Compound	Symmetry	System	Theory	Remark	Electron work function [eV]
CrRu3	P63/mmc	(0001) surface, 8.4 Å film	WC	-	4.7
Ir3Pt	P4/mmm	(110) facet, 7.7 Å film	GGA-PBEsol	-	5.7
Ti3NSe	Cmcm	(110) facet, 9.2 Å film	mBEEF	-	3.6
Mg4Pt2PdAu	R-3m	(10-10) facet, 3.9 Å film	r²SCAN+SOC	-	3.8
Pd4Cu3In2	C2/m	(010) facet, 4.0 Å film	HSE	-	4.7
Mg5Cu4Zn	P4/mmm	(110) facet, 8.8 Å film	GGA-PBEsol	doubtful: the differences between the cells may be largely numerical noise or rounding	3.9
Fe2CoNi	R3m	(11-20) facet, 6.2 Å film	HSE	doubtful: the cells may differ in a second way, such as a distortion that only some of them made, so their differences needn't come from the stated change	3.7
Au2Ag8In	C2/m	(001) surface, 18.7 Å film	HISS	-	4.2
Mg2Y3Sc	-	slab model of the (101) surface, about 14 Å thick ({301} on the underlying tetragonal axes), with Li for the outermost Mg	HSE	-	3.1
ErTiGe	-	slab model of the (001) surface, about 8 Å thick, with Y for the outermost Er	HSE	-	2.8
D024 ZrPt3	P6_3/mmc	(0001) facet, 11.5 Å film	r²SCAN	doubtful: the differences between the cells may be largely numerical noise or rounding	5.0
LaYBi	I4/mmm	(100) facet, 8.9 Å film	r²SCAN	-	3.1
Mg3Y3PdCu2	P-62m	(10-10) facet, 19.2 Å film	vdW-DF2	-	2.6
Sc2NiAs	Amm2	(010) facet, 3.7 Å film	GGA-PBEsol	-	3.3
Sr8N4O	F-43m	(001) facet, 5.4 Å film	vdW-DF-cx	-	0.8
Zr4GaSi	-	slab model of the (101) surface, about 8 Å thick (on the ordered crystal's own axes), with Al for the outermost Ga	r²SCAN	-	3.5
Mg8La	-	(110) film, about 14 Å thick ({100} on the underlying cubic axes), with In for the outermost Mg	GGA-PBEsol	-	4.1
LaAlGe2	Cmcm	(001) facet, 7.1 Å film	HSE	-	3.5
GaGe2Bi	I-42d	(110) facet, 4.2 Å film	r²SCAN	-	4.4
In5Sn	R32	(10-10) surface, 8.2 Å film	HSE	-	3.9
Mg3PtAl3Ge2	P-62m	(10-10) facet, 5.8 Å film	r²SCAN+SOC	-	4.1
TaPd8	I4/mmm	(100) surface, 16.5 Å film	BLYP	-	4.3
LaPdSb2	P4/nmm	(100) surface, 4.5 Å film	HSEsol	doubtful	4.2
Mg3TiNi4	P4/mmm	(110) facet, 6.3 Å film	r²SCAN	-	4.1
ScVSb	-	slab model of the (001) surface, about 13 Å thick (on the ordered crystal's own axes), with Zr for the outermost Sc	AM05	-	3.6
Mn2ZnGa	Fm-3m	(110) surface, 6.2 Å film	HSE	-	4.3
Au2Al	Cmc2_1	(010) facet, 4.4 Å film	HISS	-	4.6
CoGe	Pnma	(001) facet, 12.1 Å film	LDA	-	4.5
ZrAuCu	-	(100) film, about 8 Å thick	HSE	-	3.8
LaIr4B4	P4_2/n	(001) facet, 7.9 Å film	HSE	-	4.3
TiWN2	P3m1	(11-20) surface, 7.6 Å film	vdW-DF3-opt2	-	4.0
Sc5S2	C2/c	(001) facet, 9.3 Å film	HSE12s	-	3.4